1. the gas-phase protolysis SiH2I2 + HBr → SiH2BrI + HI: ωB97M-V//ωB97X-D3(BJ) κ_Eckart (highest TS, 100 °C) 1.1, κ_Eckart (highest TS, 200 °C) 1, κ_Eckart (highest TS, 300 °C) 1, κ_Eckart (highest TS, 400 °C) 1
2. ligand-exchange pathway from TaH2(CH3)Cl2 + SiH4 to TaH3Cl2 + SiH3CH3 in the gas phase: ωB97M-V//ωB97X-D3(BJ) κ_Eckart (highest TS, 100 °C) 1, κ_Eckart (highest TS, 200 °C) 1, κ_Eckart (highest TS, 300 °C) 1, κ_Eckart (highest TS, 400 °C) 1
3. the gas-phase protolysis TiCl2F2 + HF → TiClF3 + HCl: ωB97M-V//ωB97X-D3(BJ) κ_Eckart (highest TS, 100 °C) 1.2, κ_Eckart (highest TS, 200 °C) 1.1, κ_Eckart (highest TS, 300 °C) 1.1, κ_Eckart (highest TS, 400 °C) 1.1
4. the gas-phase silylation MoOF4 + Si2Cl6 → MoO(SiCl3)F3 + SiCl3F: ωB97M-V//ωB97X-D3(BJ) κ_Eckart (highest TS, 100 °C) 1, κ_Eckart (highest TS, 200 °C) 1, κ_Eckart (highest TS, 300 °C) 1, κ_Eckart (highest TS, 400 °C) 1
5. the gas-phase protolysis Pt(CH3)2CpF + HF → Pt(CH3)CpF2 + CH4: ωB97M-V//ωB97X-D3(BJ) κ_Eckart (highest TS, 100 °C) 1.3, κ_Eckart (highest TS, 200 °C) 1.2, κ_Eckart (highest TS, 300 °C) 1.1, κ_Eckart (highest TS, 400 °C) 1.1
6. gas-phase oxidative addition Ir(hfac)(CO)2 + H2O → IrH(hfac)(OH)(CO)2, hfac = 1,1,1,5,5,5-hexafluoropentane-2,4-dionate, hfac: hexafluoroacetylacetonate: ωB97M-V//ωB97X-D3(BJ) κ_Eckart (highest TS, 100 °C) 4.1, κ_Eckart (highest TS, 200 °C) 2.2, κ_Eckart (highest TS, 300 °C) 1.7, κ_Eckart (highest TS, 400 °C) 1.4
7. the gas-phase ligand exchange SiH(N(CH3)2)3 + SiH2Cl2 → SiHCl(N(CH3)2)2 + SiH2ClN(CH3)2: ωB97M-V//ωB97X-D3(BJ) κ_Eckart (highest TS, 100 °C) 1, κ_Eckart (highest TS, 200 °C) 1, κ_Eckart (highest TS, 300 °C) 1, κ_Eckart (highest TS, 400 °C) 1
8. gas-phase reaction WClF5 + HCl → WCl2F4 + HF: ωB97M-V//ωB97X-D3(BJ) κ_Eckart (highest TS, 100 °C) 1.2, κ_Eckart (highest TS, 200 °C) 1.1, κ_Eckart (highest TS, 300 °C) 1.1, κ_Eckart (highest TS, 400 °C) 1.1
9. gas-phase reaction Sn(NH2)Cl3 + NH3 → Sn(NH2)2Cl2 + HCl: ωB97M-V//ωB97X-D3(BJ) κ_Eckart (highest TS, 100 °C) 1, κ_Eckart (highest TS, 200 °C) 1, κ_Eckart (highest TS, 300 °C) 1, κ_Eckart (highest TS, 400 °C) 1
10. ligand-exchange pathway from WOCl4 + In(CH3)3 to WO(CH3)Cl3 + In(CH3)2Cl in the gas phase: ωB97M-V//ωB97X-D3(BJ) κ_Eckart (highest TS, 100 °C) 1, κ_Eckart (highest TS, 200 °C) 1, κ_Eckart (highest TS, 300 °C) 1, κ_Eckart (highest TS, 400 °C) 1
11. gas-phase reaction between Nb(CH3)3Cl2 and atomic H yielding Nb(CH2)(CH3)2Cl2 and H2 by abstraction: ωB97M-V//ωB97X-D3(BJ) κ_Eckart (highest TS, 100 °C) 3.5, κ_Eckart (highest TS, 200 °C) 2.1, κ_Eckart (highest TS, 300 °C) 1.7, κ_Eckart (highest TS, 400 °C) 1.5
12. gas-phase abstraction Rh(EtCp)(cod) + OH → Rh(cyclo[C(CHCH3)CHCHCHCH])(cod) + H2O, cod: 1,5-cyclooctadiene: ωB97M-V//ωB97X-D3(BJ) κ_Eckart (highest TS, 100 °C) 1, κ_Eckart (highest TS, 200 °C) 1, κ_Eckart (highest TS, 300 °C) 1, κ_Eckart (highest TS, 400 °C) 1
13. ligand-exchange pathway from MoOF4 + SiH2I2 to MoOF3I + SiH2FI in the gas phase: ωB97M-V//ωB97X-D3(BJ) κ_Eckart (highest TS, 100 °C) 1, κ_Eckart (highest TS, 200 °C) 1, κ_Eckart (highest TS, 300 °C) 1, κ_Eckart (highest TS, 400 °C) 1
14. gas-phase reaction AlH(CH3)2 + H2 → AlH2(CH3) + CH4: ωB97M-V//ωB97X-D3(BJ) κ_Eckart (highest TS, 100 °C) 4.9, κ_Eckart (highest TS, 200 °C) 2.4, κ_Eckart (highest TS, 300 °C) 1.8, κ_Eckart (highest TS, 400 °C) 1.5
15. the gas-phase protolysis MoI4 + (CH3)3CNH2 → Mo((CH3)3CNH)I3 + HI: ωB97M-V//ωB97X-D3(BJ) κ_Eckart (highest TS, 100 °C) 1.9, κ_Eckart (highest TS, 200 °C) 1.5, κ_Eckart (highest TS, 300 °C) 1.3, κ_Eckart (highest TS, 400 °C) 1.2
16. the gas-phase protolysis WCl2F4 + HCl → WCl3F3 + HF: ωB97M-V//ωB97X-D3(BJ) κ_Eckart (highest TS, 100 °C) 1.2, κ_Eckart (highest TS, 200 °C) 1.1, κ_Eckart (highest TS, 300 °C) 1.1, κ_Eckart (highest TS, 400 °C) 1